Calculated properties

Calculations on 1T-hafnium(IV) selenide with r²SCAN+rVV10 yield a volume of 25 Å³ per atom. Calculations on a neutral In-on-Cu antisite (site 2 of 4) in InCu7O4 [C2/m] (36-atom cell) with HSE06 yield a theoretical widest gap near the Fermi level of 0.765 eV and a theoretical gap between filled and empty levels of 0.765 eV. Calculations on Ge substituting for Sn in Cs2SnI6 [Fm-3m] (1 in 4) with LDA yield a theoretical widest gap near the Fermi level of 2.151 eV and a theoretical gap between filled and empty levels of 0.000 eV. Calculations on the (100) orthorhombic yttrium monoaluminate surface [No. 62] (thickness t = 5.3 Å) with PBEsol yield a mean distance to the nearest neighbour of 1.911 Å, a distance between the film's outermost nuclei of 4.485 Å and a shortest distance between two atoms of 1.814 Å. Calculations on ZrAsPS6 [Pm] with PBEsol (remark: doubtful: it includes the strain energy of another functional's geometry) yield a formation energy of -0.7 eV per atom. With PBEsol, we obtain for the (001) tetragonal CoFe$_{4}$ surface [No. 139] (thickness t = 14.1 Å) a mean distance to the nearest neighbour of 2.417 Å and a shortest distance between two atoms of 2.415 Å. Calculations on a 2D sheet of rhombohedral indium(II) telluride [No. 160] (1-layer slab) with LAK yield an electron affinity of 3.6 eV. With vdW-DF-cx, we obtain for orthorhombic Hf$_{2}$SiGeO$_{8}$ [No. 71] a theoretical band gap of 1.5 eV. With WC, we obtain for trigonal HgSbAsO$_{6}$ [No. 149] a theoretical band gap of 0.5 eV. With PBE, we obtain for the (100) monoclinic AlIn$_{6}$ surface [No. 12] (thickness t = 17.5 Å) a work function of 3.9 eV. With LDA, we obtain for orthorhombic Ag$_{2}$KCsO$_{2}$ [No. 71] (remark: doubtful) a hole mass (harmonic mean over directions) of 2.543 m_e. Calculations on a (100) film of InSb (about 12 Å thick, with As for the outermost Sb) with r2SCAN yield a density of states within about 0.2 eV of the Fermi level of 0.394 states/eV per atom. With PBEsol, we obtain for a neutral Mo vacancy in MoSi4C5 [P3m1] (40-atom cell) (remark: doubtful: the cell isn't fully relaxed) a density of states within about 0.4 eV of the Fermi level of 0.173 states/eV per atom. With PBE+D3, we obtain for the (010) orthorhombic SnSiO$_{4}$ surface [No. 65] (thickness t = 9.7 Å) an electron affinity of 6.0 eV. With HSE06, we obtain for the (010) surface of Hg2ZnTe3 [Imm2] (13.7 Å film) a theoretical band gap of 1.2 eV. With PBE0@PBE, we obtain for the (001) B1 rubidium chloride surface (thickness t = 16.3 Å) an ionization potential of 7.5 eV.